Relaxed structures from a DFT study of these cases:
- an O vacancy with added H near the interface of HfO2/SiO2 on Si(001) (model 2)
- an O vacancy near the interface of HfO2/SiO2 on Si(001) (model 2)

They can include metastable forms and reference structures, such as a clean host or a free molecule. Learned potentials proposed many of the starting structures, and made any amorphous part.

A periodic cell (H5Hf33O129Si122, charge -1), relaxed in r2SCAN:
289
Lattice="10.8885 0 0 0 10.8885 0 -0.2638 -0.329 39.0348" pbc="T T T"
O 8.014 8.055 0.212
O 2.823 8.143 0.266
O 2.733 2.65 0.363
Si 1.727 6.972 0.61
Si 9.091 9.242 0.579
Si 7.428 1.695 0.657
Si 9.045 3.51 0.746
Si 6.896 6.952 0.692
Si 1.638 1.505 0.763
Si 3.813 3.787 0.821
Si 3.919 9.267 0.768
Si 10.853 8.101 1.758
Si 5.538 2.602 1.877
Si 8.097 5.315 1.928
Si 10.846 2.616 1.994
Si 2.694 5.393 2.091
Si 5.442 8.111 2.11
Si 2.743 10.809 2.064
Si 8.174 10.834 2.066
Si 9.537 6.719 3.227
Si 4.168 1.286 3.342
Si 1.295 9.419 3.294
Si 9.598 1.227 3.423
Si 1.286 4.029 3.379
Si 6.77 3.996 3.352
Si 4.098 6.709 3.436
Si 6.779 9.514 3.43
Si 8.182 2.641 4.696
Si 2.748 2.663 4.674
Si 10.846 5.407 4.716
Si 2.685 8.095 4.699
Si 8.197 8.088 4.667
Si 5.448 5.338 4.766
Si 0.036 10.761 4.766
Si 5.433 10.842 4.797
Si 1.413 1.279 6.063
Si 6.834 1.309 6.103
Si 4.075 3.999 6.115
Si 9.514 4.021 6.076
Si 1.35 6.741 6.085
Si 6.834 6.731 6.064
Si 4.048 9.448 6.091
Si 9.533 9.423 6.105
Si 0.026 2.651 7.402
Si 5.444 8.084 7.424
Si 5.486 2.667 7.466
Si 2.718 5.389 7.455
Si 8.177 5.386 7.455
Si 0.012 8.085 7.478
Si 2.732 10.819 7.469
Si 8.175 10.813 7.455
Si 4.133 1.282 8.791
Si 9.55 1.309 8.791
Si 1.359 4.014 8.796
Si 6.839 4.042 8.846
Si 4.095 6.742 8.833
Si 9.534 6.731 8.836
Si 6.808 9.433 8.802
Si 1.364 9.462 8.841
Si 2.786 2.674 10.104
Si -0.024 -0.064 10.174
Si 5.47 -0.084 10.162
Si 8.245 2.695 10.191
Si -0.016 5.347 10.185
Si 5.477 5.401 10.208
Si 2.733 8.106 10.213
Si 8.172 8.099 10.195
Si 1.405 1.327 11.413
Si 6.871 1.286 11.468
Si 4.114 4.011 11.526
Si 1.327 6.714 11.528
Si 6.861 6.73 11.607
Si 4.121 9.477 11.571
Si 9.503 9.476 11.58
Si 9.581 4.026 11.664
Si 2.681 -0.008 12.819
Si 5.517 2.602 12.821
Si 0.235 2.687 12.893
Si 2.709 5.355 12.863
Si -0.085 8.027 12.905
Si 5.522 8.141 12.945
Si 8.173 0.02 12.952
Si 8.186 5.381 13.068
Si 1.345 9.429 14.105
Si 9.786 1.291 14.184
Si 4.045 1.367 14.166
Si 4.072 6.74 14.156
Si 6.742 3.942 14.325
Si 1.459 4.085 14.431
Si 6.786 9.586 14.379
Si 9.557 6.719 14.496
O 9.285 2.457 15.227
Si 5.002 5.031 15.396
Si 2.837 8.248 15.421
Si 3.452 3.24 15.522
Si 10.773 10.55 15.521
Si 4.94 10.607 15.574
Si 8.4 8.491 15.709
Si 10.752 5.127 15.758
O 3.94 9.356 15.925
Si 8.028 2.983 16.089
O 9.597 9.544 16.116
H 0.558 0.266 16.704
O 2.069 7.645 16.729
H 5.367 5.376 16.803
O 5.029 0.441 17.046
O 7.688 1.666 17.019
H 8.296 4.082 17.042
O 3.831 2.804 17.106
Si 1.058 6.436 17.191
O 7.597 8.269 17.157
Si 4.557 1.669 17.991
O 10.746 7.21 18.048
O 1.965 5.525 18.279
Si 7.411 1.276 18.565
Si 7.47 8.922 18.626
O 7.431 10.531 18.672
O 5.928 1.927 18.864
O 3.728 7.293 18.959
O 3.399 1.361 19.12
O 4.097 9.831 19.346
O 6.186 8.296 19.432
Si 2.897 6.004 19.497
Si 10.248 7.692 19.48
O 8.72 8.32 19.509
O 8.543 1.866 19.572
Si 4.608 8.367 19.772
O 4.031 5.016 20.101
Si 3.537 0.184 20.186
O 0.449 8.599 20.201
O 10.404 3.597 20.546
O 9.902 6.39 20.454
O 6.639 5.621 20.69
Si 9.57 2.206 20.797
O 1.871 6.35 20.758
O 2.14 10.579 20.904
O 10.644 0.953 20.964
Si 5.245 4.956 21.178
O 4.084 8.167 21.316
O 4.482 0.578 21.422
Hf 8.138 6.592 21.509
O 5.403 3.41 21.609
Hf 1.865 8.303 21.586
Hf 0.153 5.099 21.723
O 6.866 10.348 21.801
Si 0.942 0.361 21.877
O 8.725 2.26 22.195
O 8.972 8.567 22.294
Si 5.502 0.053 22.524
O 6.681 7.77 22.524
O 9.038 5.314 22.648
O 0.612 9.824 22.627
O 4.916 5.596 22.706
Si 7.516 9.174 22.716
O 1.56 1.419 22.891
O 0.463 7.149 22.885
O -0.091 3.649 23.063
O 1.999 4.851 23.076
O 2.765 8.007 23.42
O 5.881 1.309 23.507
Hf 5.277 3.472 23.548
Hf 4.785 7.617 23.539
O 5.049 9.736 23.52
Hf 9.022 3.25 23.873
Hf 10.344 8.665 23.925
Hf 1.54 3.043 24.076
O 7.086 3.862 24.21
O 7.702 9.756 24.22
O 3.61 2.699 24.308
Hf 1.889 6.383 24.391
O 8.898 7.576 24.894
O 8.202 1.791 25.246
O 10.702 2.318 25.18
O 3.719 6.477 25.152
O 6.049 7.44 25.197
Hf 6.603 0.391 25.286
O 0.542 5.133 25.309
O -0.097 10.128 25.311
O 0.613 7.717 25.553
O 5.149 4.334 25.819
O 9.004 4.404 25.869
O 1.979 3.301 26.094
Hf 9.89 6.239 26.092
O 5.771 1.927 26.244
Hf 9.754 0.756 26.258
Hf 7.471 8.52 26.277
Hf 3.848 2.711 26.434
Hf 7.092 3.572 26.361
O 5.605 9.995 26.402
O 8.145 10.453 26.564
Hf 5.128 6.262 26.699
Hf 0.178 3.634 26.997
Hf 1.075 9.293 26.983
O 3.289 0.933 27.218
O 2.978 8.825 27.259
O 8.971 7.577 27.396
O 6.796 5.216 27.478
O 9.713 2.239 27.656
O 0.059 -0.042 27.807
O 10.657 5.483 27.834
O 6.28 7.748 27.751
Hf 4.444 10.15 28.128
O 3.777 6.166 28.188
O 7.269 2.817 28.286
O 3.797 3.441 28.328
O 1.096 2.637 28.489
O 0.735 8.019 28.465
O 6.419 10.112 29.048
Hf 2.825 1.738 29.191
Hf 9.883 7.142 29.243
Hf 2.705 7.652 29.211
O 4.665 0.913 29.345
O 2.461 10.344 29.315
Hf 10.501 1.311 29.417
Hf 6.629 1.288 29.536
Hf 7.132 4.516 29.487
O 8.612 0.698 29.595
O 4.42 8.58 29.574
O 8.825 5.484 29.715
Hf 6.392 8.143 29.781
O 5.872 6.033 29.937
Hf 4.086 4.706 29.979
O 8.524 8.432 30.018
O 5.652 3.203 30.238
O 2.671 5.994 30.471
O 1.404 1.274 30.554
O 2.879 3.215 30.824
O 10.5 10.428 30.785
O -0.176 6.466 30.946
O 10.445 2.861 30.991
O 1.849 8.238 31.019
Hf 1.661 10.21 31.214
Hf 8.515 10.3 31.237
O 7.832 3.833 31.336
O 7.034 1.119 31.478
Hf 9.681 4.737 31.518
O 6.778 9.16 31.64
Hf 1.331 2.738 32.023
O 4.942 4.744 32.12
O 3.399 10.38 32.105
Hf 1.533 6.55 32.203
Hf 6.153 2.896 32.297
O 0.769 4.613 32.45
O 5.349 7.443 32.624
O 1.148 0.755 32.947
O 4.72 1.629 32.861
Si 4.725 6.013 33.143
Si 6.197 8.74 33.111
O 9.018 5.399 33.242
O 8.845 10.37 33.212
Si 4.231 0.165 33.298
O 3.152 6.234 33.32
O 0.601 7.664 33.549
O 5.362 9.973 33.749
O 7.425 8.44 34.144
O 6.58 3.356 34.165
O 1.614 2.664 34.388
Si 1.715 0.967 34.45
O 5.583 5.77 34.48
O 3.209 0.403 34.578
Si 8.558 9.559 34.589
Si 9.268 5.188 34.812
O 10.221 3.862 34.991
Si 0.071 7.693 35.061
Si 6.416 4.578 35.19
O 9.942 8.951 35.201
Si 0.829 3.621 35.532
O 10.067 6.41 35.472
O 7.899 5.037 35.645
O 0.824 0.443 35.678
O 1.662 4.956 35.769
O 7.925 10.412 35.834
O 1.367 7.59 36.071
O 5.548 4.312 36.526
Si 1.979 6.231 36.741
O 0.76 2.726 36.874
O 3.601 6.239 36.915
Si 0.274 1.182 37.025
O 9.562 1.12 37.078
Si 8.392 0.016 37.303
Si 4.741 5.258 37.559
O 7.179 0.73 38.136
O 1.215 5.973 38.162
O 9.05 9.696 38.184
O 0.891 0.534 38.361
H 9.165 3.561 38.394
O 5.809 6.142 38.396
O 3.984 4.199 38.49
H 4.29 9.534 38.597

A periodic cell (H5Hf33O129Si122, charge -1), relaxed in r2SCAN:
289
Lattice="10.8885 0 0 0 10.8885 0 -0.2638 -0.329 39.0348" pbc="T T T"
O 7.995 8.063 0.221
O 2.794 8.151 0.282
O 2.716 2.658 0.376
Si 7.413 1.704 0.645
Si 1.704 6.973 0.613
Si 9.071 9.252 0.572
Si 9.027 3.519 0.736
Si 6.875 6.957 0.682
Si 1.621 1.507 0.751
Si 3.794 3.798 0.822
Si 3.895 9.273 0.763
Si 10.83 8.106 1.756
Si 5.52 2.608 1.87
Si 8.076 5.321 1.921
Si 10.824 2.62 1.983
Si 2.671 5.398 2.098
Si 5.42 8.115 2.102
Si 2.722 10.816 2.061
Si 8.151 10.843 2.061
Si 9.512 6.724 3.221
Si 4.147 1.294 3.334
Si 6.75 4.003 3.345
Si 1.271 9.427 3.287
Si 9.572 1.237 3.416
Si 1.259 4.031 3.374
Si 4.075 6.718 3.433
Si 6.753 9.521 3.421
Si 8.155 2.648 4.694
Si 2.723 2.667 4.664
Si 10.816 5.409 4.712
Si 2.659 8.103 4.693
Si 8.171 8.095 4.655
Si 5.426 5.343 4.757
Si 0.012 10.77 4.756
Si 5.405 10.846 4.79
Si 1.388 1.286 6.054
Si 6.799 1.317 6.097
Si 4.049 4.005 6.102
Si 9.487 4.024 6.079
Si 1.321 6.748 6.073
Si 6.809 6.739 6.053
Si 9.505 9.433 6.089
Si 4.019 9.457 6.087
Si 0.008 2.655 7.402
Si 2.691 5.394 7.436
Si 8.142 5.391 7.448
Si 5.418 8.089 7.412
Si 8.147 10.823 7.437
Si 2.7 -0.06 7.465
Si 5.443 2.669 7.463
Si -0.019 8.095 7.461
Si 4.084 1.294 8.802
Si 9.524 1.308 8.779
Si 1.347 4.023 8.792
Si 6.798 4.045 8.835
Si 4.064 6.744 8.813
Si 9.505 6.739 8.818
Si 6.778 9.448 8.783
Si 1.329 9.47 8.83
Si 5.438 -0.077 10.148
Si 2.741 2.683 10.139
Si -0.062 -0.066 10.173
Si 8.217 2.701 10.169
Si -0.03 5.364 10.161
Si 5.425 5.394 10.197
Si 2.707 8.114 10.187
Si 8.139 8.107 10.168
Si 1.325 1.343 11.436
Si 6.843 1.296 11.444
Si 1.311 6.727 11.511
Si 4.081 9.484 11.546
Si 4.097 4.004 11.564
Si 9.554 4.053 11.622
Si 6.805 6.75 11.558
Si 9.459 9.468 11.573
Si 2.655 0.016 12.787
Si 8.114 0.005 12.921
Si 5.554 2.615 12.851
Si 0.107 2.679 12.928
Si 2.678 5.379 12.867
Si -0.075 8.057 12.894
Si 5.469 8.131 12.914
Si 8.148 5.413 12.985
Si 4.051 1.345 14.132
Si 1.319 9.495 14.101
Si 9.578 1.343 14.233
Si 4.072 6.72 14.178
Si 6.855 3.953 14.34
Si 6.728 9.57 14.334
Si 1.464 4.014 14.39
Si 9.476 6.771 14.418
Si 5.05 4.998 15.409
Si 2.789 8.248 15.391
Si 3.484 3.203 15.496
Si 4.908 10.57 15.549
Si 10.708 10.623 15.502
Si 8.538 2.864 15.694
Si 10.732 5.159 15.657
Si 8.343 8.522 15.68
O 3.874 9.353 15.94
O 9.568 9.554 16.035
O 9.615 4.026 16.166
O 1.874 7.571 16.557
H 0.483 0.314 16.701
H 5.332 5.347 16.827
O 5.117 0.441 16.971
O 8.074 2.018 17.004
O 3.835 2.759 17.057
O 7.556 8.308 17.107
Si 0.999 6.408 17.306
Si 4.649 1.666 17.935
O 10.687 7.143 18.122
O 2.034 5.624 18.287
Si 7.576 1.429 18.444
O 7.52 10.684 18.382
O 6.067 2.052 18.646
Si 7.533 9.075 18.551
O 4.242 7.051 18.768
O 3.543 1.29 19.064
O 4.067 9.699 19.267
O 8.828 8.58 19.36
Si 2.937 6.242 19.523
Si 10.172 7.718 19.541
O 6.328 8.504 19.465
O 8.607 1.875 19.589
H 2.399 7.793 19.582
Si 4.739 8.277 19.688
Si 3.588 0.082 20.118
O 3.928 5.105 20.222
O 0.344 8.596 20.297
O 10.397 3.62 20.53
O 9.739 6.425 20.489
O 6.612 5.617 20.728
Si 9.624 2.208 20.83
O 1.754 6.156 20.825
O 2.168 10.556 20.817
O 10.707 0.966 20.979
Si 5.191 4.971 21.199
O 4.196 8.013 21.226
O 4.551 0.491 21.332
Hf 1.907 8.166 21.438
O 5.362 3.404 21.584
Hf 0.169 5.089 21.744
Hf 8.091 6.488 21.676
O 6.897 10.317 21.818
Si 1.013 0.314 21.854
O 8.751 2.233 22.208
O 8.982 8.541 22.318
Si 5.504 -0.005 22.508
O 6.694 7.745 22.58
O 0.683 9.786 22.611
Si 7.533 9.15 22.738
O 9.029 5.209 22.764
O 4.954 5.552 22.772
O 1.653 1.359 22.876
O 0.421 7.053 22.914
O -0.036 3.57 23.02
O 2.05 4.785 23.141
O 2.769 7.884 23.306
O 5.865 1.249 23.502
Hf 5.291 3.451 23.529
Hf 4.779 7.589 23.534
O 4.981 9.674 23.452
Hf 9.069 3.239 23.881
Hf 10.425 8.644 23.888
Hf 1.576 2.978 24.061
O 7.096 3.801 24.206
O 7.636 9.736 24.245
O 3.647 2.653 24.321
Hf 1.9 6.345 24.393
O 8.924 7.596 24.885
O -0.168 2.299 25.172
O 3.707 6.516 25.193
O 6.055 7.431 25.208
Hf 6.632 0.415 25.3
O 8.227 1.784 25.268
O 0.519 5.111 25.306
O -0.059 10.11 25.318
O 0.642 7.699 25.554
O 5.156 4.364 25.803
O 8.999 4.402 25.873
O 1.994 3.298 26.084
Hf 9.899 6.246 26.077
O 5.779 1.949 26.245
Hf 7.498 8.517 26.247
Hf 9.785 0.733 26.258
Hf 3.876 2.758 26.407
Hf 7.099 3.588 26.356
O 5.603 10.038 26.41
O 8.175 10.44 26.566
Hf 5.12 6.295 26.715
Hf 0.182 3.637 26.978
Hf 1.105 9.273 26.999
O 3.022 8.856 27.2
O 3.322 1.009 27.302
O 8.97 7.556 27.4
O 6.779 5.215 27.497
O 9.739 2.226 27.654
O 6.302 7.77 27.737
O 0.094 -0.043 27.818
O 10.646 5.472 27.827
Hf 4.44 10.172 28.127
O 3.8 6.258 28.25
O 7.269 2.81 28.287
O 3.839 3.562 28.305
O 0.748 7.959 28.446
O 1.111 2.688 28.498
O 6.458 10.159 29.024
Hf 2.916 1.942 29.194
Hf 9.912 7.104 29.232
Hf 2.704 7.785 29.29
O 2.394 10.023 29.315
Hf 10.55 1.319 29.402
O 4.614 0.872 29.454
Hf 6.617 1.286 29.547
Hf 7.147 4.506 29.48
O 8.631 0.759 29.641
O 4.496 8.614 29.59
O 8.843 5.455 29.729
Hf 6.449 8.167 29.742
Hf 4.131 4.855 29.976
O 5.935 6.074 29.954
O 8.587 8.457 30.012
O 5.628 3.238 30.232
O 1.528 1.261 30.496
O 2.733 6.097 30.55
O 2.879 3.343 30.807
O 10.523 10.484 30.8
O -0.158 6.408 30.948
O 10.499 2.844 30.99
O 1.764 8.233 31.115
Hf 1.664 10.201 31.217
Hf 8.542 10.311 31.223
O 7.835 3.805 31.341
O 6.989 1.124 31.491
Hf 9.688 4.703 31.53
O 6.81 9.143 31.633
Hf 1.377 2.744 32.002
O 4.962 4.809 32.123
O 3.402 10.343 32.121
Hf 1.524 6.523 32.248
Hf 6.121 2.913 32.277
O 0.766 4.582 32.496
O 5.288 7.506 32.691
O 4.63 1.68 32.813
O 1.17 0.787 32.938
Si 6.195 8.782 33.103
Si 4.713 6.049 33.174
O 8.862 10.376 33.212
Si 4.225 0.194 33.275
O 9.02 5.372 33.261
O 3.137 6.213 33.39
O 0.556 7.613 33.59
O 5.415 10.065 33.721
O 6.529 3.34 34.166
O 7.408 8.463 34.153
Si 1.73 0.98 34.445
O 1.638 2.672 34.414
O 5.595 5.787 34.499
O 3.219 0.407 34.58
Si 8.552 9.57 34.581
Si 9.255 5.164 34.831
O 10.219 3.847 35.024
Si 0.026 7.674 35.092
Si 6.396 4.565 35.186
O 9.914 8.945 35.229
Si 0.834 3.616 35.539
O 10.023 6.394 35.522
O 0.823 0.448 35.667
O 7.884 4.984 35.661
O 1.653 4.958 35.788
O 7.923 10.438 35.828
O 1.323 7.593 36.111
O 5.518 4.308 36.528
Si 1.956 6.234 36.749
O 0.772 2.724 36.892
O 3.578 6.257 36.935
Si 0.28 1.182 37.014
O 9.567 1.129 37.097
Si 8.389 0.03 37.292
Si 4.721 5.266 37.548
O 7.173 0.741 38.133
O 1.201 5.96 38.181
O 9.032 9.707 38.188
O 0.893 0.525 38.356
H 9.149 3.576 38.388
O 5.795 6.147 38.391
O 3.969 4.219 38.504
H 4.264 9.539 38.592

A periodic cell (H5Hf33O129Si122, net moment 1 μB), relaxed in r2SCAN:
289
Lattice="10.8885 0 0 0 10.8885 0 -0.2638 -0.329 39.0348" pbc="T T T"
O 8.006 8.05 0.214
O 2.809 8.132 0.271
O 2.727 2.642 0.365
Si 1.716 6.959 0.609
Si 9.082 9.238 0.571
Si 1.632 1.493 0.749
Si 7.421 1.694 0.651
Si 9.039 3.507 0.737
Si 6.886 6.946 0.679
Si 3.802 3.782 0.822
Si 3.907 9.258 0.758
Si 10.843 8.094 1.752
Si 5.53 2.597 1.872
Si 8.087 5.31 1.919
Si 10.838 2.608 1.981
Si 2.682 5.385 2.096
Si 5.432 8.104 2.1
Si 2.735 10.802 2.057
Si 8.164 10.831 2.06
Si 9.525 6.713 3.219
Si 4.159 1.281 3.333
Si 6.762 3.993 3.345
Si 1.285 9.414 3.285
Si 9.589 1.224 3.414
Si 1.272 4.019 3.373
Si 4.089 6.706 3.43
Si 6.768 9.509 3.42
Si 8.174 2.638 4.687
Si 2.738 2.657 4.664
Si 10.833 5.4 4.708
Si 2.675 8.092 4.691
Si 8.187 8.085 4.656
Si 5.44 5.335 4.758
Si 0.028 10.758 4.757
Si 5.423 10.837 4.788
Si 1.404 1.275 6.054
Si 6.825 1.305 6.091
Si 4.066 3.995 6.103
Si 9.502 4.018 6.073
Si 1.339 6.736 6.072
Si 6.823 6.731 6.055
Si 4.037 9.446 6.083
Si 9.523 9.42 6.092
Si 0.018 2.646 7.393
Si 2.708 5.386 7.44
Si 8.164 5.388 7.447
Si 5.435 8.083 7.415
Si 8.165 10.809 7.442
Si 5.477 2.664 7.452
Si 0.002 8.082 7.463
Si 2.723 10.818 7.462
Si 4.128 1.281 8.782
Si 9.54 1.302 8.778
Si 1.352 4.012 8.782
Si 6.824 4.041 8.833
Si 4.083 6.741 8.818
Si 9.522 6.736 8.828
Si 6.797 9.433 8.794
Si 1.354 9.457 8.826
Si 2.783 2.676 10.09
Si -0.033 -0.072 10.159
Si 5.462 -0.085 10.156
Si 8.231 2.691 10.172
Si -0.023 5.349 10.165
Si 5.462 5.401 10.194
Si 2.727 8.109 10.199
Si 8.162 8.104 10.193
Si 1.409 1.311 11.384
Si 6.862 1.29 11.459
Si 4.11 4.008 11.52
Si 1.317 6.717 11.508
Si 9.572 4.025 11.633
Si 6.836 6.736 11.594
Si 4.113 9.475 11.564
Si 9.485 9.492 11.582
Si 2.675 -0.009 12.81
Si 5.51 2.599 12.817
Si 0.212 2.657 12.842
Si 2.711 5.377 12.842
Si -0.076 8.046 12.887
Si 5.507 8.144 12.948
Si 8.161 0.045 12.962
Si 8.154 5.361 13.029
Si 1.338 9.445 14.114
Si 9.785 1.313 14.198
Si 4.045 1.357 14.159
Si 4.059 6.747 14.176
Si 6.732 3.943 14.322
Si 1.503 3.997 14.352
Si 9.467 6.772 14.426
Si 6.767 9.605 14.373
O 9.355 2.546 15.213
Si 4.999 5.035 15.406
Si 2.83 8.27 15.438
Si 3.476 3.22 15.527
Si 0.066 5.353 15.542
Si 10.764 10.563 15.533
Si 4.939 10.617 15.585
Si 8.363 8.527 15.72
O 3.936 9.37 15.941
Si 8.078 3.046 16.068
O 9.595 9.54 16.11
H 0.549 0.267 16.721
O 2.039 7.682 16.746
H 5.362 5.37 16.815
H 8.445 4.195 16.936
O 5.046 0.467 17.04
O 7.731 1.774 17.032
O 3.818 2.804 17.11
O 7.57 8.292 17.154
Si 1.083 6.469 17.272
Si 4.564 1.681 18.005
O 10.717 7.139 18.087
O 2 5.523 18.278
Si 7.431 1.327 18.568
Si 7.476 8.969 18.627
O 7.429 10.581 18.615
O 5.941 1.97 18.848
O 3.767 7.277 18.94
O 3.412 1.367 19.127
O 4.067 9.829 19.318
O 6.196 8.346 19.434
Si 2.931 6.007 19.518
Si 10.236 7.709 19.514
O 8.762 8.417 19.462
O 8.559 1.889 19.581
Si 4.612 8.38 19.763
O 4.06 5.013 20.107
Si 3.537 0.178 20.188
O 0.484 8.597 20.174
O 10.389 3.643 20.537
O 9.869 6.429 20.502
O 6.67 5.626 20.716
O 1.884 6.354 20.749
Si 9.578 2.244 20.819
O 2.141 10.591 20.909
O 10.662 0.997 20.988
Si 5.272 4.958 21.195
O 4.077 8.176 21.298
O 4.508 0.558 21.404
O 5.429 3.409 21.609
Hf 8.152 6.562 21.616
Hf 1.871 8.312 21.604
Hf 0.173 5.106 21.762
O 6.882 10.334 21.793
Si 0.951 0.376 21.895
O 8.712 2.288 22.2
O 8.985 8.546 22.304
Si 5.517 0.037 22.521
O 6.689 7.769 22.552
O 0.608 9.831 22.626
O 9.083 5.295 22.735
O 4.933 5.595 22.715
Si 7.537 9.172 22.721
O 1.595 1.408 22.919
O 0.475 7.161 22.887
O -0.066 3.591 23.024
O 1.986 4.867 23.072
O 2.779 8.005 23.424
O 5.895 1.296 23.499
O 5.056 9.724 23.514
Hf 5.309 3.448 23.55
Hf 4.796 7.611 23.566
Hf 9.054 3.25 23.898
Hf 10.373 8.68 23.971
Hf 1.552 3.049 24.083
O 7.108 3.854 24.215
O 7.723 9.769 24.215
O 3.62 2.707 24.3
Hf 1.892 6.396 24.413
O 8.909 7.593 24.905
O 10.711 2.319 25.182
O 3.722 6.469 25.162
O 6.051 7.442 25.213
Hf 6.634 0.394 25.288
O 8.222 1.789 25.259
O 0.536 5.114 25.288
O -0.042 10.127 25.359
O 0.623 7.708 25.559
O 5.159 4.346 25.808
O 9.005 4.41 25.879
O 1.989 3.301 26.099
Hf 9.905 6.248 26.1
O 5.772 1.938 26.204
Hf 9.776 0.749 26.277
Hf 7.478 8.515 26.294
Hf 3.868 2.735 26.405
Hf 7.098 3.579 26.37
O 5.625 10.014 26.41
O 8.173 10.44 26.566
Hf 5.115 6.273 26.726
Hf 0.177 3.636 26.998
Hf 1.142 9.323 27.082
O 3.05 8.791 27.187
O 3.31 0.973 27.274
O 8.942 7.532 27.415
O 6.776 5.207 27.5
O 9.714 2.244 27.665
O 0.073 -0.012 27.841
O 10.659 5.471 27.83
O 6.269 7.756 27.753
Hf 4.44 10.127 28.121
O 3.795 6.21 28.241
O 7.236 2.788 28.282
O 3.839 3.519 28.3
O 0.727 7.944 28.438
O 1.096 2.683 28.506
O 6.437 10.126 29.029
Hf 2.894 1.905 29.183
O 2.322 9.986 29.228
Hf 9.894 7.096 29.256
Hf 2.695 7.728 29.276
O 4.587 0.831 29.442
Hf 10.516 1.326 29.427
Hf 7.14 4.481 29.494
O 8.605 0.746 29.637
Hf 6.591 1.262 29.554
O 4.462 8.593 29.604
O 8.844 5.426 29.719
Hf 6.42 8.139 29.78
Hf 4.119 4.805 29.988
O 5.923 6.044 29.958
O 8.556 8.43 30.02
O 5.622 3.199 30.235
O 1.51 1.232 30.486
O 2.711 6.051 30.534
O 2.875 3.296 30.8
O 10.498 10.466 30.793
O 10.485 2.818 31.008
O -0.175 6.404 30.96
O 1.774 8.208 31.093
Hf 1.633 10.175 31.196
Hf 8.516 10.304 31.24
O 7.828 3.784 31.34
O 6.978 1.094 31.495
Hf 9.683 4.688 31.539
O 6.791 9.137 31.636
Hf 1.37 2.715 32.012
O 4.948 4.773 32.118
O 3.381 10.346 32.071
Hf 6.113 2.885 32.293
Hf 1.521 6.508 32.252
O 0.771 4.564 32.479
O 5.306 7.467 32.656
O 4.624 1.652 32.811
O 1.142 0.749 32.922
Si 6.182 8.755 33.107
Si 4.717 6.021 33.166
O 8.846 10.36 33.214
Si 4.199 0.165 33.255
O 9.013 5.358 33.257
O 3.142 6.204 33.373
O 0.558 7.604 33.581
O 5.371 10.021 33.708
O 6.526 3.32 34.168
O 7.397 8.45 34.153
Si 1.701 0.946 34.434
O 1.62 2.642 34.384
O 5.603 5.765 34.484
O 3.189 0.368 34.552
Si 8.544 9.554 34.591
Si 9.256 5.146 34.83
O 10.221 3.831 35.004
Si 0.029 7.659 35.089
Si 6.396 4.547 35.191
O 9.912 8.927 35.217
Si 0.835 3.597 35.528
O 10.025 6.378 35.51
O 0.804 0.424 35.66
O 7.886 4.965 35.656
O 1.655 4.94 35.771
O 7.919 10.423 35.831
O 1.329 7.571 36.097
O 5.516 4.295 36.525
Si 1.962 6.214 36.744
O 0.778 2.702 36.873
O 3.584 6.238 36.919
Si 0.275 1.164 37.014
O 9.563 1.118 37.09
Si 8.387 0.018 37.299
Si 4.725 5.255 37.553
O 7.173 0.729 38.135
O 1.208 5.944 38.173
O 9.039 9.694 38.183
O 0.896 0.513 38.351
H 9.158 3.561 38.387
O 5.803 6.137 38.385
O 3.972 4.209 38.503
H 4.275 9.524 38.586
